Computed values

## PdPtIn$_2$ (space group #63), (111) surface plane
DFT-r2SCAN results
work function Φ: 4.47 eV

## Sc$_7$Zr$_2$N$_6$ (space group #162), (2$\bar{1}$$\bar{1}$2) surface plane
r2SCAN+rVV10 results
work function Φ: 2.67 eV

## Nb$_{10}$Ge$_7$ (space group #162), (11$\bar{2}$2) surface plane
DFT-r2SCAN results
work function Φ: 4.25 eV

## Y$_3$Pt$_2$Ge$_3$ (space group #63), (041) surface plane
DFT-r2SCAN results
work function Φ: 3.28 eV

## W2NiRu (space group Cmcm), (221) surface, no spin
DFT-r2SCAN results
work function Φ: 4.81 eV

## HfZr$_2$Ni$_2$ (space group #12), (20$\bar{1}$) surface plane, no spin
DFT-r2SCAN results
work function Φ: 3.21 eV

## Ni2GaSi3 (space group P-4m2), (112) surface, no spin
DFT-r2SCAN results
work function Φ: 4.94 eV

## omeiite (OsAs$_2$) (space group #58), (101) surface plane
DFT-r2SCAN results
work function Φ: 4.97 eV

## CaPd$_4$Al (space group #139), (116) surface plane
DFT-r2SCAN results
work function Φ: 4.02 eV

## Ba$_2$PdSi (space group #11), (001) surface plane
DFT-r2SCAN results
work function Φ: 1.71 eV

## Zr$_2$CO (space group #141), (001) surface plane
DFT-r2SCAN results
work function Φ: 2.74 eV

## NiSn$_2$ (space group #225), (331) surface plane, no spin
DFT-r2SCAN results
work function Φ: 4.41 eV

## Zr3InN (space group Cmcm), (130) surface
DFT-r2SCAN results
work function Φ: 3.74 eV

## Fe4AlSi3 (space group P4/mmm), (112) surface, no spin
DFT-r2SCAN results
work function Φ: 4.86 eV

## Mo$_3$Ni$_{20}$B$_6$ (space group #44), (110) surface plane, no spin
DFT-r2SCAN results
work function Φ: 5.05 eV

## Pd$_4$Pt$_4$Bi (space group #139), (110) surface plane
r2SCAN+rVV10 results
work function Φ: 4.57 eV

## LaRh2P2 (space group P4/nmm), (211) surface
DFT-r2SCAN results
work function Φ: 3.89 eV

## Hf2Zr6N (space group P-3m1), (11-20) surface
DFT-r2SCAN results
work function Φ: 3.15 eV

## B2 FeCo (space group Pm-3m), (211) surface
r2SCAN+rVV10 results
work function Φ: 4.29 eV

## Ho5Pt4 (space group Pnma), (010) surface
DFT-r2SCAN results
work function Φ: 3.59 eV

## Zr$_3$GaBiN$_2$ (space group #11), (001) surface plane
DFT-r2SCAN results
work function Φ: 4.10 eV

## TaNbN2 (space group Pmm2), (100) surface
DFT-r2SCAN results
work function Φ: 4.72 eV

## NbPt$_2$ (space group #71), (031) surface plane
DFT-r2SCAN results
work function Φ: 4.80 eV

## Y2Co2BeSi (space group C2/m), (10-1) surface
DFT-r2SCAN results
work function Φ: 2.48 eV